{"formula": "LaCo2Cu", "sg": "R-3m", "xc": "r2SCAN", "average QTAIM charge of La [e]": 1.33, "average QTAIM charge of Co [e]": -0.43, "average QTAIM charge of Cu [e]": -0.47}
{"formula": "Rb2La2US6", "sg": "C2/m", "xc": "r²SCAN+rVV10", "average QTAIM charge of Rb [e]": 0.82, "average QTAIM charge of La [e]": 1.92, "average QTAIM charge of U [e]": 2.14, "average QTAIM charge of S [e]": -1.27}
{"formula": "TmFe2O4", "sg": "C2/m, monoclinic", "xc": "r²SCAN+U", "average QTAIM charge of Tm [e]": 2.21, "average QTAIM charge of Fe [e]": 1.66, "average QTAIM charge of O [e]": -1.38}
{"formula": "Rb2NaFeOF5", "sg": "I4mm, tetragonal", "xc": "r²SCAN+U", "average QTAIM charge of Rb [e]": 0.90, "average QTAIM charge of Na [e]": 0.91, "average QTAIM charge of Fe [e]": 2.08, "average QTAIM charge of O [e]": -0.87, "average QTAIM charge of F [e]": -0.78}
{"formula": "La4In5", "sg": "P63/mcm, hexagonal", "xc": "r2SCAN", "average QTAIM charge of La [e]": 1.14, "average QTAIM charge of In [e]": -0.91}
{"formula": "Hf8RuTe6", "sg": "Pmmn, orthorhombic", "xc": "r2SCAN", "average QTAIM charge of Hf [e]": 1.18, "average QTAIM charge of Ru [e]": -2.57, "average QTAIM charge of Te [e]": -1.14}
{"formula": "Ba2Cu2HfSe5", "sg": "C2/m", "xc": "r²SCAN+rVV10", "average QTAIM charge of Ba [e]": 1.43, "average QTAIM charge of Cu [e]": 0.36, "average QTAIM charge of Hf [e]": 2.08, "average QTAIM charge of Se [e]": -1.13}
{"formula": "Ti3PdAl2C", "sg": "Fd-3m, cubic", "xc": "r2SCAN", "average QTAIM charge of Ti [e]": 1.37, "average QTAIM charge of Pd [e]": -3.43, "average QTAIM charge of Al [e]": 0.75, "average QTAIM charge of C [e]": -2.18}
{"formula": "TbRu2CP", "sg": "Cmcm, orthorhombic", "xc": "r2SCAN", "average QTAIM charge of Tb [e]": 1.74, "average QTAIM charge of Ru [e]": 0.01, "average QTAIM charge of C [e]": -1.15, "average QTAIM charge of P [e]": -0.60}
{"formula": "La2Cu4AgAl3", "sg": "P-4m2, tetragonal", "xc": "r2SCAN", "average QTAIM charge of La [e]": 1.51, "average QTAIM charge of Cu [e]": -1.29, "average QTAIM charge of Ag [e]": -0.53, "average QTAIM charge of Al [e]": 0.89}
{"formula": "Tl5U2Br12", "sg": "C2/m, monoclinic", "xc": "r²SCAN+U", "average QTAIM charge of Tl [e]": 0.70, "average QTAIM charge of U [e]": 2.15, "average QTAIM charge of Br [e]": -0.65}
{"formula": "TlCrP2Se7", "sg": "C2, monoclinic", "xc": "r²SCAN+rVV10", "average QTAIM charge of Tl [e]": 0.67, "average QTAIM charge of Cr [e]": 1.26, "average QTAIM charge of P [e]": 0.52, "average QTAIM charge of Se [e]": -0.42}